r2SCAN run on Nb4ZnAlC2 in P-6m2, No. 187, N atom occupying a C lattice site, 1 in every 8 substituted finished: substitution energy = -0.81 eV
rVV10 run on Ge3AsP2 in C2/m, No. 12, In atom occupying a Ge lattice site (next to 1 Ge and 3 P), 1 in every 18 substituted finished: substitution energy = 0.31 eV
r2SCAN run on Si5C in P2/m, No. 10, As atom occupying a Si lattice site (site 3 of 5), 1 in every 20 substituted finished: substitution energy = -0.18 eV
PET-OMat-S (machine-learned potential) run on epsilon-Fe2N-type ditungsten carbide, Cr atom occupying a W lattice site, 1 in every 18 substituted finished: substitution energy = -0.08 eV